Simulation summary

Formula, Symmetry, Functional, Result
RbBeI3, No. 12, r2SCAN+rVV10, centroid of the Rb-projected phonon DOS 53 cm^-1; centroid of the Be-projected phonon DOS 408 cm^-1; centroid of the I-projected phonon DOS 72 cm^-1
beta-CuB4O7, -, r2SCAN, centroid of the Cu-projected phonon DOS 217 cm^-1; centroid of the B-projected phonon DOS 840 cm^-1; centroid of the O-projected phonon DOS 621 cm^-1
Sr3BiO6, No. 148, r2SCAN, first moment of the normalized phonon density of states 251 cm^-1; Debye temperature from the mean phonon frequency 482 K; widest gap in the phonon density of states 66 cm^-1; vibrational energy at 0 K 46.7 meV/atom; specific heat capacity at constant volume cV (T = 298 K) 0.380 J g⁻¹ K⁻¹
AgHg2BSe4, No. 82, r2SCAN+rVV10, first moment of the normalized phonon density of states 167 cm^-1; Debye temperature from the mean phonon frequency 319 K; widest gap in the phonon density of states 272 cm^-1; vibrational energy at 0 K 31.0 meV/atom; specific heat capacity at constant volume cV (T = 298 K) 0.220 J g⁻¹ K⁻¹
Ca2CuZn2P3, P63/mmc, r2SCAN, centroid of the Ca-projected phonon DOS 179 cm^-1; centroid of the Cu-projected phonon DOS 150 cm^-1; centroid of the Zn-projected phonon DOS 137 cm^-1; centroid of the P-projected phonon DOS 267 cm^-1
RbZn4As2P, No. 123, r2SCAN, centroid of the Rb-projected phonon DOS 65 cm^-1; centroid of the Zn-projected phonon DOS 123 cm^-1; centroid of the As-projected phonon DOS 152 cm^-1; centroid of the P-projected phonon DOS 203 cm^-1
Cs2Li3I5, No. 12, r2SCAN+rVV10, centroid of the Cs-projected phonon DOS 53 cm^-1; centroid of the Li-projected phonon DOS 238 cm^-1; centroid of the I-projected phonon DOS 58 cm^-1
YBO3, No. 63, r2SCAN, centroid of the Y-projected phonon DOS 190 cm^-1; centroid of the B-projected phonon DOS 830 cm^-1; centroid of the O-projected phonon DOS 516 cm^-1
CsHgAsS3, No. 14, r2SCAN+rVV10, centroid of the Cs-projected phonon DOS 51 cm^-1; centroid of the Hg-projected phonon DOS 61 cm^-1; centroid of the As-projected phonon DOS 175 cm^-1; centroid of the S-projected phonon DOS 218 cm^-1
AsTeCl, No. 156, r2SCAN+rVV10, centroid of the As-projected phonon DOS 139 cm^-1; centroid of the Te-projected phonon DOS 109 cm^-1; centroid of the Cl-projected phonon DOS 124 cm^-1
CaSnO3, No. 148, r2SCAN, centroid of the Ca-projected phonon DOS 231 cm^-1; centroid of the Sn-projected phonon DOS 210 cm^-1; centroid of the O-projected phonon DOS 430 cm^-1
6H-Ba4Ta2O9, No. 176, r2SCAN, centroid of the Ba-projected phonon DOS 99 cm^-1; centroid of the Ta-projected phonon DOS 177 cm^-1; centroid of the O-projected phonon DOS 386 cm^-1